According to r²SCAN, rhombohedral Sr$_2$Rh$_3$Zn (R$\bar{3}$m) has an elastic tensor component C$_{11}$ of 158 GPa, an elastic tensor component C$_{12}$ of 82.5 GPa, an elastic tensor component C$_{13}$ of 61.9 GPa, an elastic tensor component C$_{33}$ of 169 GPa, an elastic tensor component C$_{44}$ of 29.7 GPa and an elastic tensor component C$_{14}$ of 3.3 GPa.
According to r²SCAN, orthorhombic Sc$_3$PSe$_2$ (Immm) has an elastic tensor component C$_{44}$ of 47.4 GPa, an elastic tensor component C$_{55}$ of 79.3 GPa and an elastic tensor component C$_{66}$ of 44.7 GPa.
According to r2SCAN+rVV10, rhombohedral CsErS$_2$ (R$\bar{3}$m) has an elastic tensor component C$_{11}$ of 92.4 GPa, an elastic tensor component C$_{12}$ of 24.9 GPa, an elastic tensor component C$_{13}$ of 27.8 GPa, an elastic tensor component C$_{33}$ of 101 GPa, an elastic tensor component C$_{44}$ of 29.4 GPa and an elastic tensor component C$_{14}$ of 11.2 GPa.
According to r2SCAN+rVV10, monoclinic Bi$_2$Te$_2$S (P2$_1$/m) has an elastic tensor component C$_{46}$ of 10.1 GPa.
According to r²SCAN, monoclinic Ag$_5$ZnAl$_6$ (C2/m) has an elastic tensor component C$_{11}$ of 134 GPa, an elastic tensor component C$_{12}$ of 92.5 GPa, an elastic tensor component C$_{13}$ of 64.9 GPa, an elastic tensor component C$_{22}$ of 124 GPa, an elastic tensor component C$_{23}$ of 62.9 GPa and an elastic tensor component C$_{33}$ of 200 GPa.
According to r²SCAN, Li3CuB3O7 (P-1) has an elastic tensor component C$_{44}$ of 52.9 GPa, an elastic tensor component C$_{55}$ of 27.8 GPa, an elastic tensor component C$_{66}$ of 25.7 GPa, an elastic tensor component C$_{14}$ of 4.2 GPa, an elastic tensor component C$_{15}$ of 8.9 GPa and an elastic tensor component C$_{16}$ of 11.3 GPa.
At the r²SCAN level, Sr2Ir4ZnGa3 (P-4m2) shows an elastic tensor component C$_{11}$ of 177 GPa, an elastic tensor component C$_{12}$ of 74.7 GPa, an elastic tensor component C$_{13}$ of 110 GPa, an elastic tensor component C$_{33}$ of 170 GPa, an elastic tensor component C$_{44}$ of 45.5 GPa and an elastic tensor component C$_{66}$ of 46.4 GPa.
According to r²SCAN, Nb6Mo5Mn (Immm) has an elastic tensor component C$_{44}$ of 62.8 GPa, an elastic tensor component C$_{55}$ of 115 GPa and an elastic tensor component C$_{66}$ of 61.3 GPa.
At the r²SCAN level, Y3NiPt2Zn3 (P-62m) shows an elastic tensor component C$_{11}$ of 142 GPa, an elastic tensor component C$_{12}$ of 79.8 GPa, an elastic tensor component C$_{13}$ of 89.0 GPa, an elastic tensor component C$_{33}$ of 146 GPa and an elastic tensor component C$_{44}$ of 44.8 GPa.
According to r²SCAN, orthorhombic Y$_3$Au$_2$Zn$_2$Si$_4$ (Immm) has an elastic tensor component C$_{44}$ of 59.5 GPa, an elastic tensor component C$_{55}$ of 60.8 GPa and an elastic tensor component C$_{66}$ of 51.3 GPa.
At the r²SCAN level, orthorhombic CaAgGa$_2$ (Pnma) shows an elastic tensor component C$_{11}$ of 104 GPa, an elastic tensor component C$_{12}$ of 48.2 GPa, an elastic tensor component C$_{13}$ of 41.0 GPa, an elastic tensor component C$_{22}$ of 114 GPa, an elastic tensor component C$_{23}$ of 42.6 GPa and an elastic tensor component C$_{33}$ of 113 GPa.
According to r²SCAN, hexagonal PdCu$_6$Au (P$\bar{6}$m2) has an elastic tensor component C$_{11}$ of 243 GPa, an elastic tensor component C$_{12}$ of 144 GPa, an elastic tensor component C$_{13}$ of 110 GPa, an elastic tensor component C$_{33}$ of 267 GPa and an elastic tensor component C$_{44}$ of 38.0 GPa.
At the r2SCAN+rVV10 level, tetragonal Sr$_4$MnP$_4$ (P4$_2$/nmc) shows an elastic tensor component C$_{11}$ of 81.1 GPa, an elastic tensor component C$_{12}$ of 42.9 GPa, an elastic tensor component C$_{13}$ of 30.1 GPa, an elastic tensor component C$_{33}$ of 92.7 GPa, an elastic tensor component C$_{44}$ of 24.9 GPa and an elastic tensor component C$_{66}$ of 38.9 GPa.
According to r²SCAN, rhombohedral Ti$_2$WRh$_9$ (R3m) has an elastic tensor component C$_{11}$ of 478 GPa, an elastic tensor component C$_{12}$ of 171 GPa, an elastic tensor component C$_{13}$ of 158 GPa, an elastic tensor component C$_{33}$ of 514 GPa, an elastic tensor component C$_{44}$ of 116 GPa and an elastic tensor component C$_{14}$ of -8.5 GPa.
According to r²SCAN, monoclinic K$_3$VO$_3$S (P2$_1$/m) has an elastic tensor component C$_{11}$ of 28.1 GPa, an elastic tensor component C$_{12}$ of 10.0 GPa, an elastic tensor component C$_{13}$ of 17.2 GPa, an elastic tensor component C$_{22}$ of 57.9 GPa, an elastic tensor component C$_{23}$ of 21.3 GPa and an elastic tensor component C$_{33}$ of 60.6 GPa.
According to r2SCAN+rVV10, monoclinic C$_{13}$H$_8$Cl$_2$O (C2/c) has an elastic tensor component C$_{11}$ of 36.1 GPa, an elastic tensor component C$_{12}$ of 7.1 GPa, an elastic tensor component C$_{13}$ of 7.5 GPa, an elastic tensor component C$_{22}$ of 28.0 GPa, an elastic tensor component C$_{23}$ of 6.9 GPa and an elastic tensor component C$_{33}$ of 16.2 GPa.